First-principles data

Calculations on stannite Cu2Se4SnZn (+1.5% biaxial strain in the (100) plane) with DFT-PBEsol yield a lattice constant c of 11.49 Å, a density of 5.673 g/cm³, a mean distance to the nearest neighbour of 2.428 Å, a shortest distance from Sn to its first shell of neighbours of 2.599 Å, a longest distance from Sn to its first shell of neighbours of 2.599 Å and a strain normal to the (100) plane of -1.954 %. As measured, unstrained Cu2Se4SnZn (stannite, I-42m) has a = 5.681, c = 11.34 Å (300 K) and a density of 5.67 g/cm³ (298 K).
With DFT (r2SCAN), we obtain for tetragonal Hf2O9SnSr3 (P4/mmm) (at 5 GPa) a lattice constant a of 4.062 Å, a lattice constant c of 12.14 Å, a density of 7.317 g/cm³, a mean distance to the nearest neighbour of 2.190 Å, a shortest distance from Sn to its first shell of neighbours of 2.005 Å and a longest distance from Sn to its first shell of neighbours of 2.031 Å.
With PET-OMat-S (machine-learned potential), we obtain for BVC2 (P3m1) a volume of 9.1 Å³/atom.
Calculations on Rb2SrCo2F8 (R-3m) with PBE+U yield a volume of 18.6 Å³/atom.
With DFT-PBEsol, we obtain for monoclinic Ge2MgO4Zn (Cm) a hole mass (harmonic mean over directions) of 0.794 m_e and an energy relative to the Pm order with 50% unlike pairs of -23.12 meV/atom.
With SevenNet-0 (machine-learned potential), we obtain for trigonal HfN6TaV4 (P3m1) (-2.4% biaxial strain in the (10-10) plane) an energy relative to the unstrained cell of -1.619 meV/atom and a mean in-plane stress, positive in tension of -4.247 GPa.
With DFT-PBE, we obtain for hexagonal Ni (P6/mmm) (remark: doubtful: it includes the strain energy of another functional's geometry) an energy relative to the fcc structure of 128.1 meV/atom.
With DFT-PBE, we obtain for PtCo2NiSi4 (Pm) (on the lattice of PtPd2NiSi4) a density of states within about 0.2 eV of the Fermi level of 0.355 states/eV per atom.
Calculations on rhombohedral Bi (at 6 GPa) with SevenNet-l3i5 (machine-learned potential) (remark: without LO-TO splitting) yield a top optical phonon of 77 cm-1. In the lab, Bi (rhombohedral, R-3m) at ambient pressure shows a highest zone-centre phonon of 90 cm⁻¹ (single crystal, 300 K, Raman scattering).
Calculations on NdCo9Si2 (I41/amd) with DFT-PBE yield a lattice constant a of 9.711 Å and a lattice constant c of 6.303 Å. In experiments on it, a = 9.794 Å (BaCd11-derived tetragonal, polycrystal, along a, X-ray diffraction).
Calculations on GeBiSbTe4 (I-4m2) with DFT-PBE yield an energy of formation of -0.03 eV/atom.
With DFT-PBEsol, we obtain for tetragonal In2N5Sc3 (I4/mmm) (remark: doubtful: the gap is so narrow that the bands may be inverted) a mean electron mass of 0.24 m_e.